DFT results

* ZnCl2(ads) on Rh(111): detailed balance with unit sticking on optB88-vdW//rev-vdW-DF2 (remark: the same calculation in rev-vdW-DF2 missed its lab check on binding energies; some starts fell apart, so it may be short-lived) log10 of the desorption rate constant in s⁻¹ (200 °C) -4.2, log10 of the desorption rate constant in s⁻¹ (300 °C) -0.8, log10 of the desorption rate constant in s⁻¹ (400 °C) 1.6
* Si27C18O45H54 supercell representing low-k OSG (SiCOH) with 2 terminal methyls per 3 Si, reaction Si-O + HBr → Si-Br + H-O of one molecule with one Si-O bond, single typical site: bond length 1.62 Å, Si under attack with 3 O and 1 C neighbors, departing O with 2 Si neighbors and a bond angle of 150°: rev-vdW-DF2 on r2SCAN+rVV10 geometries (remark: the same calculation in r2SCAN+rVV10 missed its lab check on reaction energies; the glass is a bond-switching model) reaction energy (from the free gas and the empty glass, negative if favourable) 0.64 eV
* amorphous Al2O3 with 7.2 OH per nm², F atom (in F5Mo; bonded to Mo; accepting 2 H bonds from O) of reacted MoF6 (split into F5MoO (with O from the slab, with no bond to the surface) and F (on Al)), coverage 0.90 per nm²: HSE06 ΔSCF on r2SCAN+rVV10 geometries (remark: not checked against measurements; one small patch, and a learned potential made the glass; the surface is metastable, as it has a lower form; includes a rearrangement of the slab; other products may be lower) core-level F 1s binding-energy shift (relative to F bonded to Mo in gaseous MoF6) -3.52 eV
* Ti in P63/mmc, slip by 1/3[-12-10] on (10-10), under 2% compressive biaxial strain in the plane: RPBE on r2SCAN geometries (remark: not checked against measurements; the true top may lie between two points) unstable stacking fault energy (relaxed only along the normal) 185 mJ/m²
* dissociation of Si(CH3)2(OC(CH3)(CHC(CH3)(O)))* into acac* and Si(CH3)2* on the Ir(111) surface, acac: acetylacetonate: harmonic transition-state theory on optB88-vdW//rev-vdW-DF2 (remark: the same calculation in rev-vdW-DF2 missed its lab check on barriers) log10 of the forward rate constant in s⁻¹ (200 °C) 4.8, log10 of the forward rate constant in s⁻¹ (300 °C) 6.2, log10 of the forward rate constant in s⁻¹ (400 °C) 7.2, log10 of the backward rate constant in s⁻¹ (300 °C, per site at unit coverages) 8.2
* Nb2OsB2 in P4/mnc, cell and coordinates from the r²SCAN meta-GGA: r2SCAN ballistic conductance per area (across the (001) plane) 0.424 ×10¹⁵ S/m², ballistic conductance per area (across the (100) plane) 0.414 ×10¹⁵ S/m², ballistic conductance per area (across the (110) plane) 0.410 ×10¹⁵ S/m², ballistic conductance per area (across the (101) plane) 0.432 ×10¹⁵ S/m², ballistic conductance per area (across the (111) plane) 0.427 ×10¹⁵ S/m²
* 4H-SiC(000-1) surface with each topmost C atom terminated by one H atom, etch step (*Si)3CH + HF(g) → (*Si)2CH2 + *SiF (HF breaking the C-Si back bond), periodic slab with a lateral area of 0.98 nm²: RPBE//r2SCAN+rVV10 (remark: not checked against measurements; on the hexagonally stacked one of this polytype's two terraces) adsorption energy before reaction (negative if bound) 0.02 eV
* Ruddlesden-Popper Sr2TiO4 with 2 La for Sr and 2 Al for Ti in 4 formula units, lowest arrangement found, stress-free, space group Pmma, the ideal Ruddlesden-Popper cell's axes a ≤ b: LDA (remark: the same calculation in r2SCAN+rVV10 missed its lab check) soft-mode frequency along a 89 cm-1, soft-mode frequency along b 89 cm-1, soft-mode frequency along c 236 cm-1, soft-mode share of the ionic permittivity along a 0.18, soft-mode share of the ionic permittivity along b 0.18, soft-mode share of the ionic permittivity along c 0.28
* wurtzite GaN in P63mc, Sb on N's site, net spin 2 μB at charge +2 and 1 μB at charge +1: HSE06 (remark: the spin is unsure) transition level above valence band (+2/+1) 0.54 eV, transition level below conduction band (+2/+1) 2.67 eV
* a-MgSiO3, reaction Si-O + H2O → Si-OH + H-O of one molecule with one Si-O bond, at one typical 1.62 Å bond of the attacked SiO4 unit, leaving O shared by 1 Si and 2 Mg, its other bonds at 98° and 130° to this one: r2SCAN+rVV10 (remark: a learned potential made the glass; other bonds change too; the attacked bond doesn't fully break) zero-point correction to the reaction energy (from the free gas and the empty glass) 0.15 eV
* Si in Fd-3m, ordered alloy formed by replacing 1 out of every 16 Si atoms with Bi, Si15Bi (F-43m), uncharged cell, stretched in the [111] direction with all other strains free to relax: r2SCAN true tensile stress (at 1% tensile strain) 1.34 GPa, true tensile stress (at 2.5% tensile strain) 3.37 GPa, true tensile stress (at 5% tensile strain) 6.92 GPa, true tensile stress (at 7.5% tensile strain) 10.3 GPa, true tensile stress (at 10% tensile strain) 13.2 GPa, true tensile stress (at 12.5% tensile strain) 15.0 GPa
* gas-phase reaction NbF4(hmds) → NbF4 + hmds, hmds: bis(trimethylsilyl)amido: r2SCAN-D4//PBE0-D3(BJ) (remark: not checked against measurements) bond dissociation enthalpy at 298 K 377.3 kJ/mol
* bare Ru(0001) slab, reaction Hf(OtBu)4 → C16H35HfO4* + H* (by C-H scission; Hf(OtBu)4 = tetrakis(tert-butoxo)hafnium) at a full inhibitor layer of ethanol (bound by EtOH → C2H5O* + ½ H2; 5.7 per nm²), 1.57 nm² supercell, gas pressure 10 Pa: transition-state theory on r2SCAN+rVV10 (remark: not checked against measurements; the inhibitors move aside, over an unknown barrier; with estimated vibrations) Arrhenius activation energy of the reaction from the adsorbed state (250 °C) 1.56 eV, log10 of the prefactor of the reaction from the adsorbed state in s⁻¹ (250 °C) 11.4, log10 of the rate constant of the reaction from the adsorbed state in s⁻¹ (250 °C) -3.6, log10 of the reverse rate constant in s⁻¹ (250 °C) 9.9, log10 of the reaction probability per collision (250 °C) -17.1
* Nb2SnC MAX phase in P63/mmc: RPBE + Boltzmann transport (remark: the same calculation in r2SCAN missed its lab check) phonon-limited resistivity at 295 K (along a) 13.6 μΩ cm, phonon-limited resistivity at 295 K (along c) 29.3 μΩ cm, phonon-limited resistivity at 295 K (averaged over directions) 16.6 μΩ cm
* bare CoSi2(111), ending in a Si-Co-Si trilayer, Al atom (bonded to 3 C, and to Si and Co of the surface) of intact adsorbed AlEt3, coverage 0.91 per nm²: RPBE ΔSCF on r2SCAN+rVV10 geometries (remark: its lab check passed, but had no case like this; its calibration, in a metal, may not carry over; at best metastable, as a reacted form is lower) core-level Al 2p3/2 binding energy (from the Fermi level, calibrated to one measured line) 72.55 eV
* dissociative electron attachment to gas-phase WF2Cl3 yielding WFCl3⁻ + F: PBE0-D3(BJ)//ωB97X-D3(BJ) (remark: not checked against measurements) thermochemical threshold energy at 0 K 2.31 eV
* gas-phase dissociation SiH2(nBu)⁻ → SiH(nBu) + H⁻: ωB97M-V//ωB97X-D3(BJ) (remark: not checked against measurements) dissociation energy at 0 K 3.27 eV
* I atom transfer from adsorbed SiClI to the Si-terminated NiSi2(111) surface, leaving SiCl*: optB88-vdW//rev-vdW-DF2 (remark: the same calculation in rev-vdW-DF2 missed its lab check; no saddle, as the path falls straight to the products; the top lies below the separated reactants or products) energy of the proposed path's top above the adsorbed reactant -0.04 eV
* pair of neutral Kr and Cs atoms in vacuum, most stable electronic state found: scalar-relativistic r2SCAN highest occupied orbital energy (1.3 Å apart) -2.66 eV, highest occupied orbital energy (1.4 Å apart) -2.73 eV, highest occupied orbital energy (1.5 Å apart) -2.23 eV, highest occupied orbital energy (1.6 Å apart) -2.54 eV, highest occupied orbital energy (1.8 Å apart) -2.44 eV, highest occupied orbital energy (2 Å apart) -2.29 eV
* non-crystalline HfO2 with 6.7 surface OH groups per square nanometer, reaction O-H* + Hf(MeCp)2Me2 → O-Hf(MeCp)2Me* + CH4 (Hf(MeCp)2Me2 = dimethylbis(methylcyclopentadienyl)hafnium) at a full inhibitor layer of bis(dimethylamino)dimethylsilane (bound by SiMe2(NMe2)2 + H* → SiC4H12N* + C2H7N; 1.7 per nm²), less one molecule per cell,, 1.19 nm² supercell, gas pressure 10 Pa: transition-state theory on r2SCAN+rVV10 (remark: not checked against measurements; one patch of a glass that a learned potential made; with estimated vibrations) log10 of the rate constant of desorption of the gaseous product in s⁻¹ (250 °C) 11.3, log10 of the reaction probability per collision (250 °C) -4.6
* solid C9H18N3O6Sb (SMILES CN(C)C(=O)[O][Sb]([O]C(=O)N(C)C)[O]C(=O)N(C)C), molecular solid crystallizing in P21/c, primitive cell containing 4 formula units: rev-vdW-DF2 mean Sb-O bond length 2.102 Å, shortest intermolecular Sb-O contact 2.63 Å, shortest intermolecular Sb-C contact 3.37 Å, shortest intermolecular O-H contact 2.36 Å
* a shorted capacitor of wurtzite GaN (0001) between Cr(110) electrodes, 8 cation planes thick, bcc Cr strained to fit the film, single domain: r2SCAN+rVV10 (remark: not checked against measurements; an interface reacted) out-of-plane strain in the film's middle (relative to the bulk at the same in-plane lattice) 0.0 %
* reaction Rh(acac)* → Rh* + acac* on Si-terminated MnP-type RhSi(011) (axes b < a < c), acac: acetylacetonate: harmonic transition-state theory on rev-vdW-DF2 (remark: this method missed its lab check on barriers; the saddle is mainly another motion than the bond's breaking) log10 of the forward rate constant in s⁻¹ (200 °C) 1.1, log10 of the forward rate constant in s⁻¹ (300 °C) 3.3, log10 of the forward rate constant in s⁻¹ (400 °C) 4.8, log10 of the backward rate constant in s⁻¹ (300 °C, per site at unit coverages) 11.0
* IrSi in Pnma, 0.2 at% Ir above stoichiometry: r2SCAN + transition-state theory with r2SCAN vibrations (remark: this method missed its lab check on diffusion in compounds; the perfect crystal would probably distort at 0 K; a lower path may exist; the crystal distorts easily, so it may depend on the cell; may not be converged with the cell's size) Arrhenius activation energy at 300 °C of the net-transport (not tracer) diffusivity of whole formula units (along c) 2.48 eV, log10 of the net-transport (not tracer) diffusivity of whole formula units in cm²/s at 100 °C (along c) -39.0, log10 of the net-transport (not tracer) diffusivity of whole formula units in cm²/s at 300 °C (along c) -27.3, log10 of the net-transport (not tracer) diffusivity of whole formula units in cm²/s at 400 °C (along c) -24.1, prefactor of the net-transport (not tracer) diffusivity of whole formula units (along c) 3e-06 cm²/s, activation volume of the net-transport (not tracer) diffusivity of whole formula units (along c) 0.78 atomic volumes